Simulation summary

We ran N12 on Mg$_2$CdZn$_2$S$_5$ (100) [#119] (5.9 Å film) and found that its electron affinity is 3.27 eV.
We ran PBEsol on KGeNO (100) [#29] (8.6 Å film) and found that its electron affinity is 2.51 eV.
We ran HISS+SOC on the (100) surface of AlSb [P42/mnm] (11.2 Å film) and found that its electron affinity is 4.64 eV. When AlSb (zincblende, F-43m) is measured, the electron affinity is 3.65 eV.
We ran HISS on a neutral bromine vacancy (next to 1 Ca and 2 Pb) in a sheet of CaPb$_2$Br$_6$ (27-atom cell) (remark: doubtful) and found that its electron affinity is 4.27 eV.
We ran r2SCAN+D3(BJ)-ATM on SrMg$_5$P$_4$ (11$\bar{2}$0) [#164] (6.3 Å film) and found that its electron affinity is 3.18 eV.
We ran r2SCAN on Ag$_2$Cu$_3$F$_8$ (110) [#12] (10.2 Å film) and found that its electron affinity is 5.54 eV.
We ran rVV10 on a sheet of ZrPt2S6 [C2/m] (2 layers) (remark: doubtful: the cells may differ in a second way, such as a distortion that only some of them made, so their differences needn't come from the stated change) and found that its electron affinity is 5.16 eV.
We ran r2SCAN+D3(BJ)-ATM on monoclinic wolframite scandium niobate (010) (11.3 Å film) and found that its electron affinity is 3.28 eV.
We ran WC on Cs$_2$TlSb (010) [#44] (9.4 Å film) and found that its electron affinity is 1.67 eV.
We ran HSE12 on the (11-20) surface of KTe [P63/mmc] (11.1 Å film) and found that its electron affinity is 2.37 eV.
When CdZn$_3$Te$_4$ (11$\bar{2}$0) [#160] (6.5 Å film) is calculated with HLE16, the electron affinity is 4.18 eV.
We ran HISS+SOC on the (100) Tl2HgSnTe4 surface [I-42m] (12.6 Å thick film) and found that its electron affinity is 4.57 eV.
When In$_2$STe$_2$ (100) [#44] (6.5 Å film) is calculated with HSE06, the electron affinity is 3.85 eV.
When Ag$_2$HgSiSe$_4$ (100) [#121] (11.7 Å film) is calculated with PBEsol, the electron affinity is 4.94 eV.
When CsO$_2$Cl (100) [#63] (16.2 Å film) is calculated with HSE06, the electron affinity is 1.63 eV.
When tin ditelluride (110) [#205] (10.6 Å film) is calculated with PBEsol, the electron affinity is 3.75 eV.
We ran HSE06 on Hg$_5$S$_2$Se$_2$Te (100) [#119] (8.7 Å film) and found that its electron affinity is 4.46 eV.
When In$_5$P$_4$Sb (010) [#44] (10.6 Å film) is calculated with LDA, the electron affinity is 4.39 eV.
We ran PBEsol on Rb$_4$BeP$_2$ (11$\bar{2}$0) [#166] (14.4 Å film) and found that its electron affinity is 2.00 eV.
When silicon (110) [#206] (9.3 Å film, hydrogen-capped) is calculated with PBEsol, the electron affinity is 4.08 eV.
We ran r2SCAN on phenacite-type germanium nitride (10$\bar{1}$0) (13.9 Å film) and found that its electron affinity is 5.62 eV.
When a neutral sulfur vacancy in a sheet of Ga$_2$TeS (32-atom cell) is calculated with r2SCAN+D3(BJ)-ATM, the electron affinity is 4.57 eV.
When the (010) surface of ScPb2BiO6 [P21/c] (8.8 Å film) is calculated with PBEsol, the electron affinity is 4.96 eV.
We ran HSE12s on In$_2$Al$_2$AsSb$_3$ (010) [#1] (4.4 Å film) and found that its electron affinity is 3.54 eV.
When the (100) surface of Tl2PdHgCl6 [C2/m] (10.3 Å film) is calculated with HSE06, the electron affinity is 3.86 eV.
When Rb$_2$MgCdF$_6$ (110) [#225] (11.9 Å film) is calculated with BLYP+D3(BJ), the electron affinity is 3.61 eV.
When Pb$_3$SeTe$_2$ (010) [#59] (12.7 Å film) is calculated with HSE12, the electron affinity is 3.28 eV.
We ran r2SCAN on Cs$_2$Cd$_2$OSe$_2$ (010) [#12] (8.7 Å film) and found that its electron affinity is 2.45 eV.
We ran HSE06 on MgY$_2$F$_8$ (110) [#12] (11.0 Å film) and found that its electron affinity is 1.24 eV.
When YAgS$_2$ (100) [#10] (6.5 Å film) is calculated with LDA, the electron affinity is 3.51 eV.
We ran r2SCAN on BaMgBiH (101) [#129] (8.4 Å film) and found that its electron affinity is 3.13 eV.
We ran WC on the (010) surface of Sn2Te5 [C2/m] (4.3 Å film) and found that its electron affinity is 3.79 eV.